Simulation summary

## Ti5In4 (I4/mmm)
r2SCAN meta-GGA results
formation energy: -0.2 eV/atom